DFT results

- ScAlCO [P63mc, #186], (10-10) surface plane, terminated by half a layer of Al2O2, with ScC beneath, from the bulk band edges: r²SCAN E_vac − E_CBM 2.6 eV
- double perovskite NiMnIn2O6, (010) surface plane, O-terminated, with O and InO beneath, from the bulk band edges: HSE E_vac − E_CBM 4.3 eV